[rev-vdW-DF2] dissociation step Co(CO)3(NO)(ad) → Co(CO)3(ad) + NO(ad) on Co/Si-terminated CoSi(100) precovered with 13.7 × 10¹⁴ Si atoms/cm², 1.17 nm² cell (remark: the surface itself rearranges): Co–N distance in the transition state, breaking bond = 2.40 Å, transition-state imaginary-mode wavenumber with immobile slab atoms, sign dropped = 268 cm-1, transition-state net Bader charge of the adsorbate = -2.46 e, ΔE_ZPE‡ for the forward reaction = -0.02 eV
[rev-vdW-DF2] reaction Co(iPr-amd)2* → Co(iPr-amd)* + iPr-amd* on Si-terminated CoSi2(111) precovered with 6.1 Co per nm², 1.49 nm² cell, iPr-amd: N,N'-diisopropylacetamidinate (remark: DFT didn't follow the whole path): Co–N distance in the transition state, breaking bond = 2.57 Å, transition-state imaginary-mode wavenumber with immobile slab atoms, sign dropped = 52 cm-1, transition-state net Bader charge of the adsorbate = -0.43 e, ΔE_ZPE‡ for the forward reaction = -0.05 eV